Simulation summary

At the rVV10 level, NbCoMo4 (Cmm2) (biaxial ε∥ = +1.6%, (001) plane) shows an average DOS within approximately ±0.2 eV of the Fermi level of 0.779 states/eV per atom.
According to DFT (r2SCAN), ordered Mo0.5W0.5Au5 (C2/m) (remark: doubtful: the cells may be in different spin or electronic states, so their differences needn't come from the stated change) has a ΔH_mix relative to WAu5 (Cmmm) and MoAu5 (Cmmm) of -10.74 meV per atom.
At the DFT (PBEsol) level, LiZn2ScSe4 (I-42m) (remark: doubtful) shows an effective mass of electrons of 0.30 m_e.
At the hybrid DFT (HSE06) level, BiSbTi4O11 (Cm) shows an atomic volume of 12 A^3/atom.
At the GAM level, MgLaNi2Ge2 (P-3m1) shows an average DOS within approximately ±0.2 eV of the Fermi level of 0.626 states/eV per atom.
According to DFT (r2SCAN), TiGe2 (titanium digermanide) (I4/mmm) (at the lattice parameters of MoGe2) has a lowest zone-center optical phonon frequency (negative if imaginary) of 148.9 1/cm.
At the DFT (PBEsol) level, SrCuGa3 (I4mm) shows a formation energy of -0.4 eV per atom.
At the DFT (PBEsol) level, Ta4AlGe (I422) shows an average DOS within approximately ±0.4 eV of the Fermi level of 0.620 states/eV per atom and a highest phonon frequency at q = 0 for the cell used in the calculation of 427.4 1/cm.
According to DFT (PBEsol), In2Al2N3Sb (Pm) has a formation energy of -0.3 eV per atom.
According to DFT (LDA), B19 VPt (Pmma) (-0.8% uniaxial strain along [010]) has an average DOS within approximately ±0.2 eV of the Fermi level of 0.982 states/eV per atom and an average vF of 3.171 10⁵ m/s.
According to DFT (r2SCAN), Y3GaO (Pm-3m) has a formation energy of -1.6 eV per atom.
At the HSE06+D3(BJ) level, VSnPtSe6 (Cm) shows an atomic volume of 21 A^3/atom.